amorphous InGaZnO₄ (a-InGaZnO₄), In atom (bonded to 6 O at 2.09 to 2.38 Å), quenched structure 5, no defects
functional: r2SCAN
remark: such values missed their lab check, which had only other elements; a learned potential made the glass
¹¹⁵In NMR quadrupolar coupling parameter C_Q: 270 MHz
quadrupolar asymmetry: 0.57

Cl-covered Si(001)-2×1, strained by −3.0% in its plane, reaction SiH4(g) + Cl* → H* + SiH3Cl(g) (exchange with a surface group; the two bonds swap partners) at a surface Si atom, 2.22 nm² cell
functional: RPBE//r2SCAN+rVV10
remark: not checked against measurements; includes a rearrangement after desorption
energy of desorption of the gaseous product: -1.30 eV

clean Mo(110), reaction MoOCl4 → MoOCl3* + Cl* at a full inhibitor layer of butylphosphonic acid (bound by BuPO3H2 → PC4H10O3* + ½ H2; 5.9 per nm²), less one molecule per cell,, 1.54 nm² surface unit cell, gas-phase pressure of 10 Pa
functional: transition-state theory on optB88-vdW//r2SCAN+rVV10
remark: not checked against measurements; a product has no bond to the surface, and might desorb; each molecule is taken to wait as the bound ion; from a constrained structure, not a true saddle; the adsorbed precursor is ionized, so this holds only at about one per cell; the inhibitors move aside, over an unknown barrier; the product can fall back, so it assumes a further step that takes 1 s; the reference layer relaxed to a lower form; the top may be a constrained point on the way into the layer; with estimated vibrations
common logarithm of the net per-site reaction rate in s⁻¹ at 250 °C, competition from other reactions ignored: -6.0
common logarithm of the net per-site reaction rate in s⁻¹ at 400 °C, competition from other reactions ignored: -4.4
common logarithm of the net per-site reaction rate in s⁻¹ at 550 °C, competition from other reactions ignored: -3.8

cyclo[C(C(C)(CH2))CCHC(CH3)(O)CHCH] adsorbed on Ru(10-11)
functional: rev-vdW-DF2
remark: this method missed its lab check
ΔE_form with CH₄, H₂O and H₂ gases as the energy reference: 8.11 eV

amorphous Si₃N₄, surface groups: 4.3 NH₂/nm² + 4.3 NH/nm², H2 adsorbed on a full inhibitor layer of 1,2,4-triazole (bound by triazole + NH2* → C2H2N3* + NH3; 3.4 per nm²), 1.16 nm² surface unit cell
functional: r2SCAN+rVV10
remark: one patch of a glass that a learned potential made; the slab has a lower form
shortest adsorbate–surface H–Si distance (H of the adsorbate, Si of the surface): 3.00 Å
Bader net charge of the adsorbate: 0.00 e

1T-HfS₂ (space group P3̄m1, #164), Cl_S
functional: HSE06
remark: a further charge may be stable; this method missed its lab check
highest stable defect charge state: 1 e
lowest thermodynamically stable charge state: 0.00 e

Ta (space group Im-3m), Ge on Ta's site at the 1/2⟨111⟩ screw dislocation, Burgers vector 1/2⟨111⟩, line along ⟨111⟩, one defect per 8.5 Å of line
functional: PBEsol
d_NN(Ge) at the dislocation core: 2.73 Å
q_Löwdin(Ge) at the dislocation core: -0.44 e
distance r from the core center, most stable site: 3.1 Å
excess Voronoi cell volume at its preferred segregation site in the solute-free core: 0.6 %

polar o-Hf₀.₅Zr₀.₅O₂ with 6.25% of the cations replaced by Gd and 1.56% of the O sites left vacant as compensation, film orientation (001), biaxial strain -2%, one Hf₁₅Zr₁₅Gd₂O₆₃ SQS, switching path: uniform, polar ↔ spacer layer swap
functional: r2SCAN
remark: the same calculation in r2SCAN+rVV10 missed its lab check; real films switch at far lower fields
homogeneous-switching coercive field from the path's steepest slope, forward: 11.3 MV/cm
intrinsic coercive field from max. dE/dP along the path, backward switching: 7.1 MV/cm

gaseous B(vinyl)3⁻, doublet, anion of: trivinylborane
functional: ωB97X-D3(BJ)
ZPE: 3.506 eV

the bcc W(110) / 3.5 Si atoms per nm² / bcc W(110) junction, listed from the bottom up, close-packed rows parallel
functional: r2SCAN
remark: an idealized interface
Bader charge per area on the Si (positive = electron loss): -1.4 e/nm²

M-phase (P21/c) Hf₀.₅Zr₀.₅O₂ (011) film with 16 layers of metal ions and vacuum on both sides, alternating Hf and Zr planes, bare surfaces
functional: r2SCAN+rVV10
remark: not checked against measurements
mean nearest-neighbor cation–anion distance in cation layer 7 from the face with higher E_vac: 2.134 Å
mean nearest-neighbor cation–anion distance in cation layer 8 from the face with higher E_vac: 2.134 Å
mean nearest-neighbor cation–anion distance in cation layer 9 from the face with higher E_vac: 2.134 Å
mean nearest-neighbor cation–anion distance in cation layer 10 from the face with higher E_vac: 2.134 Å
mean nearest-neighbor cation–anion distance in cation layer 11 from the face with higher E_vac: 2.134 Å
mean nearest-neighbor cation–anion distance in cation layer 12 from the face with higher E_vac: 2.134 Å

bilayer of α-In2Se3-type Ga2Se3 (fourfold side down) in AbBcA AcCbA stacking, stacking order: bottom → top, anions: uppercase
functional: optB86b-vdW
remark: not checked against measurements; rough, as the gap is nearly or fully closed
electrostatic potential of the top vacuum region relative to the bottom one: -1999.8 mV

ordered Ge₀.₂₅Si₀.₇₅ (space group P4̄m2, #115), Feᵢ, chemically ordered alloy, elemental reservoirs (Δμ_i = 0 for all species)
functional: r2SCAN with HSE06 band edges
remark: a lower state may be missing; not checked against measurements
defect formation energy E^f for a mid-gap Fermi level: 1.67 eV
stable charge state q at midgap E_F: 0.00 e

one Cu atom on unsupported monolayer h-BN with a hole formed by removing one N and its three neighbours, its 6 rim atoms replaced with O
functional: r2SCAN+rVV10
remark: not checked against measurements
activation energy for penetration of the sheet from the site where it lands: 0.55 eV

interstitial C near the interface of SiO2 on 4H-SiC(11-20), 0.9 Å into the amorphous SiO2 from interface 1, bonded to 1 C + 1 O at charge +2, bonded to 1 O at charge -2
functional: HISS
remark: one site in one model; a metastable level in HSE06; includes a wider rearrangement of the stack; the defect moves or rebonds away from this site; the same calculation in HSE06 missed its lab check
ε(+1/0) − E_VBM, 4H-SiC: 0.04 eV

clean TiN(100) surface, reaction RuCp2 → C10H9Ru* + H* (by C-H scission, on the surface's metal atoms; RuCp2 = bis(cyclopentadienyl)ruthenium) at a full inhibitor layer of aniline (bound by aniline → C6H6N* + ½ H2; 4.5 per nm²), less one molecule per cell,, 1.78 nm² surface unit cell, gas-phase pressure of 10 Pa
functional: transition-state theory on optB88-vdW//r2SCAN+rVV10
remark: not checked against measurements; an unconfirmed saddle; with estimated vibrations
Arrhenius parameter E_a for the rate constant from the adsorbed state at 250 °C: 1.13 eV
log k (base 10, k in s⁻¹) for the surface reaction from the adsorbed state at 250 °C: 1.8
log10 of the reaction probability per impingement at T = 250 °C: -1.1

the reaction MoF5* → MoF4* + F* on Si-terminated Mo5Si3(110)
functional: rev-vdW-DF2
remark: it probably has a faster way to split
Mo-F bond length in the transition state (breaking bond): 2.65 Å
ν_imag of the transition state (magnitude, slab frozen): 81 cm-1
Q_ads^TS (Bader, net): -1.85 e
ΔZPE‡ (forward): -0.01 eV

ZrCl + I⁺ + 2e⁻ channel in the electron ionization of gas-phase ZrClI
functional: B2GP-PLYP-D3(BJ)//ωB97X-D3(BJ)
remark: not checked against measurements; includes a large, rough spin-orbit shift; a ground state's spin is unsure
E_th (thermochemical, 0 K): 14.35 eV

amorphous SiO₂ surface with 1.4 free OH/nm², etch step (*O)SiF3 + HF(g) + H2O(g) → *OH + H2O(g) + SiF4(g) (HF breaking the last Si-O back bond, with H2O as the proton's relay; once the site has reacted with 2 HF), at the silicon atom originally bound to fluorine at 1.56, 1.57 and 1.58 Å and to oxygen at 1.59 Å, with the 1.59 Å bond being cleaved, 1.45 nm² slab model
functional: RPBE//r2SCAN+rVV10
remark: r2SCAN+rVV10 missed its lab check on barriers; a higher saddle may lie on the way; one patch of a glass that a learned potential made; one site of one small amorphous model; the saddle covers only a later part of the step; the saddle covers only part of the step; the surface is metastable, as it has a lower form
activation energy of the reverse reaction starting from the adsorbed products: 0.80 eV

second intermediate in the aqueous cleavage of the Ga-O bond of [Ga(OH)3-OSi(OH)3]⁻ (a cluster model of a silicate of Ga) by HF2⁻, 3 further explicit waters, etchant at 1 mol/L, a path on which the metal first binds the new group; at this point: with the bond whole and a new group other than water on the metal
functional: B3LYP-D4/C-PCM
remark: continuum solvation is poor at so high a charge
gallium–oxygen separation along the bond to the leaving group: 1.904 Å

surface reaction Ta(CH₃)I₄* + H* → TaI₄* + CH₄* on the Al-terminated Al₃Ta(110) surface
functional: RPBE//rev-vdW-DF2
remark: this method puts whole depositions too far uphill
reaction energy with each species adsorbed separately: -1.71 eV

planar-constrained hexagonal h-GaN with 16.7% of the cations replaced by Gd, film constrained in plane to the (0001) net of the wurtzite phase, equibiaxial strain -2%, alloy modeled by one Ga₄₀Gd₈N₄₈ SQS
functional: PBEsol
remark: not checked against measurements
ΔE vs. wurtzite film: 501.2 meV per formula unit

gaseous NbMeF4
functional: PBE0-D3(BJ)
molecular dipole: 1.53 D
HOMO level: -9.32 eV
computed ΔE_HOMO-LUMO: 6.36 eV
zero-point vibrational energy (ZPVE): 116.2 kJ/mol
standard molar entropy S°_m(298 K): 379 J/(mol K)
harmonic wavenumber of the most intense infrared absorption: 744 cm-1

gas-phase dissociative ionization e⁻ + MnMe(CO) → MnMe⁺ + CO + 2 e⁻
functional: PBE0-D3(BJ)//ωB97X-D3(BJ)
remark: not checked against measurements; a structure keeps a stray imaginary mode
E_th (thermochemical, 0 K): 7.48 eV

zincite (ZnO), Ag_Zn, N↑ − N↓ equivalent to 2 μB at q = +1 and 1 μB at q = 0
functional: HSE06
remark: such values missed their lab check
energy released on relaxing charge state +1 from the equilibrium geometry of charge state 0 to its own: 0.50 eV
Huang–Rhys factor S for relaxation in charge state +1 from the geometry of charge state 0: 14
ħΩ (charge +1, +1/0 configuration coordinate): 25 meV
energy released on relaxing charge state 0 from the equilibrium geometry of charge state +1 to its own: 0.59 eV
Huang–Rhys factor S for relaxation in charge state 0 from the geometry of charge state +1: 17
ħΩ (charge 0, +1/0 configuration coordinate): 27 meV

amorphous mixed oxide of indium, gallium and zinc in the atomic proportions 10:1:1, Zn atom (bonded to 4 O; to 5 O without the defect; 2.09 Å from the defect) at an O vacancy (charge +2; the missing O was bonded to 3 In and 1 Zn; nearest metals Zn at 2.1 Å, In at 2.2 Å, In at 2.3 Å, In at 2.3 Å and Ga at 3.4 Å)
functional: LAK on r2SCAN geometries
remark: such values missed their lab check; a learned potential made the glass
⁶⁷Zn NMR quadrupolar coupling parameter C_Q: 18.0 MHz

α-Bi₂Te₃, Bᵢ
functional: r2SCAN+rVV10 with HSE06 band edges
remark: a lower state may be missing; spin-orbit coupling matters here, and is left out; this method missed its lab check
E(1+/3+) - E_VBM: 0.47 eV
E_CBM - E(1+/3+): 0.38 eV

the gas-phase dissociation Ta(NEt)Br3 → TaBr3 + NEt
functional: PBE0-D3(BJ)//ωB97X-D3(BJ)
remark: not checked against measurements; a ground state's spin is unsure
dissociation energy at 0 K: 6.14 eV

NiSi (space group Pnma), randomly placed Ni atoms on Si sites, 6.2 per 100 lattice sites, or 12% of the Si sites
functional: r2SCAN on PBEsol geometries
remark: many defects may have changed form on relaxing; a cell changed shape, which a film might not allow; not fully relaxed
approximate relative contribution of nickel to the PDOS at E_F: 89 %
approximate relative contribution of silicon to the PDOS at E_F: 11 %

fcc Cu(111)/B/fcc Cu(111) junction with 3 B atoms per nm², stack given from the bottom upwards, close-packed rows parallel, two leads in alignment
functional: r2SCAN
remark: this method missed its lab check; an idealized interface
work of separation at the weakest cut: 3.02 J/m2

gas-phase reaction SiCl3(CH2CH2CH3) + Si(NH2)3 → SiCl2(CH2CH2CH3) + SiCl(NH2)3, second reactant: a molecular model of a K centre, which is a threefold Si with an unpaired electron; surface modeled: silicon nitride
functional: transition-state theory with Eckart tunneling on r2SCAN-D4//ωB97X-D3(BJ)
remark: not checked against measurements
log₁₀[k_∞(100 °C)/(cm³ molec⁻¹ s⁻¹)]: -20.0
log₁₀[k_∞(200 °C)/(cm³ molec⁻¹ s⁻¹)]: -19.1
log₁₀[k_∞(300 °C)/(cm³ molec⁻¹ s⁻¹)]: -18.4
log₁₀[k_∞(400 °C)/(cm³ molec⁻¹ s⁻¹)]: -18.0

beta-Ga₂O₃, Cu_Ga, charge +1, spin 3/2, on the Ga site with 6 O at a mean 2.00 Å, about Cs symmetry, nucleus: O with 3 Ga at 1.89 to 2.04 Å, 3.24 Å from the atom with the most spin
functional: r2SCAN on HSE06 geometries
¹⁷O quadrupole coupling constant: -1.30 MHz
∫(ρ↑ − ρ↓) dV over the atom's Voronoi cell: 0.335 electrons